Calculated properties

r²SCAN ΔSCF on r²SCAN+rVV10 geometries predicts that an Al atom (bonded to 3 C, and to 3 O of the surface) of intact adsorbed AlMe3 on bare α-Al2O3(0001) (coverage 0.73 per nm²) (remark: not checked against measurements; at best metastable, as a reacted form is lower) has an Al 2p3/2 CLS (ref. Al bonded to 3 C in TMAl gas) of 0.54 eV, an initial-state part of the Al 2p3/2 shift (relative to Al bonded to 3 C in gaseous AlMe3) of 1.94 eV and a final-state (screening) part of the Al 2p3/2 shift (relative to Al bonded to 3 C in gaseous AlMe3) of -1.40 eV.